First-principles data

TiIr2Au (P4/mmm); PET-OMAD-S (machine-learned potential); V/N 14.7 Å^3/atom
Ag2SiSeTe2 (Cmc21); PET-MAD-S 1.6 (machine-learned potential); V/N 28.3 Å^3/atom
NiPt5Cu4Ga2 (C2/m); HSE06 hybrid DFT; V/N 13.5 Å^3/atom
Cd3Hg2S5 (R3m), -1% uniaxial strain along [0001]; Stillinger-Weber (force field); V/N 24.8 Å^3/atom
Al2C3N6 (R-3c); MS-PBEl; V/N 10.9 Å^3/atom
Sn3AlLu2O6 (C2/m); MACE-MPA-0 (machine-learned potential); V/N 15.1 Å^3/atom
ZrSiP2 (Pm); rVV10; V/N 17.5 Å^3/atom
AlTa4Si (I422); r2SCAN meta-GGA; V/N 16.5 Å^3/atom